Simulation summary

At the PBEsol level, a slab cut parallel to the (110) plane of LiNi2Si (approximately 10 Å thick, with Cu on the outermost Li sites) shows an electron work function of 5.1 eV.
According to r²SCAN+SOC, Ag3Al in C2/c has a density of states within about 0.4 eV of the Fermi energy of 0.273 states/eV per atom.
According to r²SCAN, the (110) Sc4Zr surface in I4/m (5.1 Å thin film) has a surface energy per unit area of 1.4 J m⁻².
According to PBEsol, As_Ge (site 3 of 3) in CaGe2O5 in P-1 (1/8 substitution) has a calculated largest gap near EF of 1.557 eV and a calculated gap between the highest occupied and lowest unoccupied levels of 0.000 eV.
According to PBEsol+SOC, Ca2MnO3 in P-3m1 has a largest local magnetic moment (spin contribution) of 4.432 Bohr magnetons and a maximum absolute local orbital moment of 0.001 Bohr magnetons.
According to PBEsol, Pt substituting for Ni (site 3 of 4) in NiFe in R3m (6.25% Pt) has a density of states within about 0.4 eV of the Fermi energy of 1.159 states/eV per atom, a spin polarization around the Fermi energy of -29.34 %, a net spin magnetisation per cell of 49.43 Bohr magnetons and a largest local magnetic moment (spin contribution) of 2.616 Bohr magnetons.
At the HSE06 level, Rb2SeBr4 in I4/mmm shows a lattice parameter a of 7.779 Å and a c of 9.238 Å.
At the HISS level, V_K^0 (12-fold site) in K8Na3Tl13 in R-3m (supercell of 24 atoms) shows a density of states within about 0.4 eV of the Fermi energy of 0.441 states/eV per atom.
At the r²SCAN level, Hf5TaW2C8 in P2/m shows a theoretical density of 13.68 g cm⁻³, a mean NN distance of 2.247 Å, a lattice parameter a of 5.558 Å, a b lattice parameter of 3.206 Å, a c of 10.63 Å and a β angle of the conventional unit cell of 100.1 degrees.
According to PBEsol, AlNb2C in Cm (remark: doubtful: it relaxed to a cell whose proportions differ from the given one's by over 8%) has a bulk elastic modulus of 185 GPa. Experiment gives AlNb2C (P63/mmc) a bulk modulus of 208 GPa (anvil cell compression).
According to vdW-DF2, Al substituting for O (site 2 of 2) in SrNi4O8 in R-3m (1 in 16) has a net spin magnetisation per cell of 6.999 Bohr magnetons and a largest local magnetic moment (spin contribution) of 1.402 Bohr magnetons.
According to r²SCAN+D3(BJ)-ATM, Cl_S in a sheet of MoSSe (1/12 substitution) (remark: doubtful) has an electron work function of 4.4 eV.